Calculated properties

DFT (PBE) gives VNb2N3 in P-6m2 a density of states within about 0.2 eV of the Fermi level of 0.143 states/eV per atom.
DFT (r2SCAN) predicts that rock-salt YAs in Fm-3m has a density of states within about 0.2 eV of the Fermi level of 0.078 states/eV per atom.